| Formula | Space group | Theory | Result |
|---|---|---|---|
| Ba2PdTeO6 | Fm-3m, No. 225 | HSE | cell volume per atom 14.1 Å3/atom |
| Ag2PdCl5 | P-1, No. 2 | r²SCAN | ε_elec from r2SCAN 13.38 |
| MoCo2B4 | Immm, No. 71 | r²SCAN | ΔE_f -0.34 eV atom⁻¹ |
| vanadium(II) iodide | Fd-3m, No. 227 | r2SCAN+rVV10 | magnetization M 0.00 μB/atom |